## trigonal BaSr2FeSn2O9 in P-3m1
HISS results
remark: doubtful: the cell and its end members may not have kept one structure
energy of mixing from Sr3FeSn2O9 and Ba3FeSn2O9 in the P-3m1 structure: 1.256 meV/atom

## trigonal Ba2SrFeSn2O9 in P3m1
MACE-MPA-0 (machine-learned potential) results
remark: doubtful: the cell and its end members may not have kept one structure
energy of mixing from Sr3FeSn2O9 and Ba3FeSn2O9 in the P-3m1 structure: 3.388 meV/atom